DFT results

* amorphous In-Ga-Zn oxide (In:Ga:Zn = 2:2:1), Ga atom (bonded to 5 O; 3.00 Å from the defect) at interstitial H (charge -1; as H on metal; nearest metals Ga at 1.7 Å, Zn at 1.8 Å, Zn at 2.7 Å, Ga at 3.0 Å and Ga at 3.1 Å): DFT (r2SCAN) (remark: such values missed their lab check; a learned potential made the glass; usually not the lowest form at this charge; the sign means little, as η is near 1) quadrupole coupling C_Q of ⁷¹Ga 14.3 MHz, field-gradient asymmetry η 0.94
* AlMe2Cl adsorbed on α-cristobalite SiO2(101) with 4.9 F per nm², coverage 0.61 per nm², intact: HSE06-D3//r2SCAN+rVV10 (remark: not checked against measurements) adsorption energy (against half a free [AlMe2Cl]2 molecule) 0.06 eV